NiSi2Zr(100) surface [Pmn21, no. 31], d_slab = 7.7 Å by DFT (PBEsol) → density of states within about 0.2 eV of the Fermi level 0.338 states/eV per atom
IrTe2, (100) film, about 10 Å thick, with S for the outermost Te by DFT (PBE) → density of states within about 0.2 eV of the Fermi level 0.677 states/eV per atom
L11 CuNi(11-20) surface, d_slab = 6.2 Å by DFT (PBE) → density of states within about 0.2 eV of the Fermi level 1.200 states/eV per atom
CoCu2(311) surface [Fm-3m, no. 225], d_slab = 6.6 Å by DFT (PBEsol) → density of states within about 0.2 eV of the Fermi level 0.866 states/eV per atom, spin polarisation near the Fermi level -61.98 %, largest spin moment on one atom 1.717 μB
N3NbTiZr(010) surface [Imm2, no. 44], d_slab = 6.6 Å by rev-vdW-DF2 → density of states within about 0.2 eV of the Fermi level 0.375 states/eV per atom
NiPd, (100)-oriented film, ~13 Å slab cut parallel to the {111} planes of the cubic parent structure by DFT (PBE) → density of states within about 0.2 eV of the Fermi level 1.539 states/eV per atom, spin polarisation near the Fermi level -77.98 %, largest spin moment on one atom 0.893 μB
fluorite-type CoSi2 by DFT (r2SCAN) → density of states within about 0.2 eV of the Fermi level 0.333 states/eV per atom, mean Fermi velocity 7.671 10⁵ m/s
Fe2O3(0001) surface [R-3c, no. 167], d_slab = 8.8 Å by DFT (r2SCAN) → density of states within about 0.2 eV of the Fermi level 0.626 states/eV per atom, spin polarisation near the Fermi level 12.89 %, largest spin moment on one atom 3.726 μB